crystal	space group	case	functional	distance from the Br atom to its nearest neighbour, O (charge +3) [Å]	displacement of the Br atom from the lattice site (charge +3) [Å]
ordered Hf0.5Zr0.5O2	P-1	substitutional Br impurity at the O site, ordered alloy, 2i site coordinated by 1 Hf, 2 Zr and 1 O, mean distance 2.20 Å	r2SCAN meta-GGA	2.02	1.50